According to PBEsol, CsRbK2Cl4 in P2/m (remark: without LO-TO splitting) has a highest zone-center phonon of 151 cm-1. According to PBEsol, CsCl-type indium(II) selenide has a formation energy of -0.22 eV/atom. Experimentally, InSe (phase not stated) has a formation enthalpy of -118 kJ/mol, or -0.6115 eV/atom (powder, 298.15 K, uncertainty 13 kJ/mol, auxiliary data not documented, oxygen combustion calorimetry). According to PET-OMat-S (machine-learned potential), Sr3Hg2P4 in C2/m (+1% biaxial strain in the (010) plane) has a volume of 25.5 Å³/atom. At the PBEsol level, tetragonal Sr2Pt3CdSb4 (strontium platinum cadmium antimonide) in P-4m2 shows a density of states within about 0.2 eV of the Fermi level of 0.274 states/eV per atom. At the HSE06 level, cubic Au-Rh compound AuRh7 in Fm-3m shows a Poisson's ratio (Hill average) of 0.301, a longitudinal speed of sound in a polycrystal of 5.616 km/s, a transverse speed of sound in a polycrystal of 2.997 km/s and an elastic Debye temperature of 413.8 K. According to LDA, hexagonal Sr-Mn-Al compound SrMn2Al9 in P6/mmm has a density of states within about 0.4 eV of the Fermi level of 0.561 states/eV per atom, a spin polarisation near the Fermi level of -22.32 % and a largest spin moment on one atom of 1.154 μB. At the mBEEF level, YLaAl4 in F-43m shows a volume of 21.1 Å³/atom. At the PBEsol level, Ba3Lu2Se6 in I4/mmm shows a calculated smallest direct gap of 1.138 eV.